* BaAg2SnS4 (space group I222): an optimally tuned hybrid (PBE-based) tuned share of exact exchange at short range 27.7 %, spread of the Wannier function that it's tuned on 2.40 Å²
* Zr4ZnO2 (space group Cmcm), (130) surface: RPBE adsorption energy of H by RPBE -1.18 eV
* Sr6Ge2O (space group P2_1/c): r2SCAN+rVV10 shear modulus 21 GPa, Young's modulus 50 GPa
* CrAl7 (space group Fm-3m): DFT (r2SCAN) shear modulus 49 GPa, Young's modulus 126 GPa
* ordered Mg0.2Cd0.8Te (space group R3m): hybrid DFT (HSE06) theoretical least direct gap 1.78 eV, theoretical band gap with spin-orbit coupling 1.49 eV
* (14-50) La3Pd4 surface (space group R-3): RPBE (remark: on (14−50), next to La and Pd) energy of O2's fragments side by side in RPBE -7.55 eV
* Ca5Al2Sb6 (space group Pbam), (041) surface: RPBE adsorption energy of C by RPBE 3.52 eV
* Zr3TlO (space group Cmcm), (130) surface: DFT (r2SCAN) surface energy 1.4 J/m²